formula; space group; functional; total magnetic moment per atom [μ_B/atom]
NpOsPd; P3m1; GGA-PBE; 1.25
Bi8Te9; R-3m; GGA-PBE; 0.00
LiBeN; P21/c; r2SCAN+rVV10; 0.00
TlAlSe2; I-42d; HSEsol; 0.00
Cs2NaGaF6; Fm-3m; GGA-PBEsol; 0.00
trimanganese silicide (Mn3Si); P63/mmc; GGA-PBE; 0.00
CsAgS; P213; r2SCAN meta-GGA; 0.00
PtAl3; Cmcm; r2SCAN meta-GGA; 0.00
K2PdCr9S16; P-1; r2SCAN meta-GGA; 0.00
Ag2CdFe2S5; Cc; r2SCAN meta-GGA; 0.00
BeMnAlO4; P212121; r2SCAN+U; 0.00
KAu3S2; R-3m; r2SCAN+rVV10; 0.00